Simulation summary

Task: estimate the LAK on r2SCAN geometries result for a Ga atom (bonded to 5 O; 2.40 Å from the defect) at an O vacancy holding two H (charge +2; as one H on metal and a hydroxyl; the missing O was bonded to 2 In, 1 Ga and 1 Zn; nearest metals Zn at 1.9 Å, In at 2.2 Å, Ga at 2.4 Å, In at 2.6 Å and Zn at 3.2 Å) in In-Ga-Zn oxide (amorphous, 2:1:2 metal atomic ratio) (remark: such values missed their lab check; a learned potential made the glass; the sign means little, as η is near 1).
Answer: quadrupole coupling C_Q of ⁷¹Ga 22.6 MHz

Q: What does HSE06 on r2SCAN geometries give for a Ga atom (bonded to 4 O; 3.88 Å from the defect) at interstitial H (charge +1; as a hydroxyl; nearest metals Ga at 2.5 Å, Ga at 2.5 Å, In at 2.6 Å, Ga at 2.9 Å and Ga at 3.3 Å) in amorphous In-Ga-Zn oxide (In:Ga:Zn = 1:2:1) (remark: such values missed their lab check; a learned potential made the glass)?
A: The quadrupole coupling C_Q of ⁷¹Ga is -15.1 MHz.

Q: What does LAK on r2SCAN geometries give for a Ga atom (bonded to 4 O; 3.43 Å from the defect) at interstitial H (charge -1; as a hydroxyl; nearest metals Ga at 2.5 Å, Zn at 2.7 Å, In at 2.8 Å, In at 3.1 Å and In at 3.1 Å) in underdense amorphous InGaZnO$_{4}$ of density 4.75 g/cm³ (remark: such values missed their lab check; a learned potential made the glass; metals trap two of the electrons, and in HSE06 such forms are almost never as stable as charge +1; includes a lasting rearrangement of the glass)?
A: The quadrupole coupling C_Q of ⁷¹Ga is -23.2 MHz.

Q: What does r2SCAN with semicore states give for a Ga atom (bonded to 4 O at 1.84 to 1.89 Å) (the higher in coupling of 2 such) in amorphous oxide of In and Ga in the atomic ratio 1:1 (quenched sample no. 4, free of defects) (remark: such values missed their lab check; a learned potential made the glass)?
A: The quadrupole coupling C_Q of ⁷¹Ga is 15.5 MHz.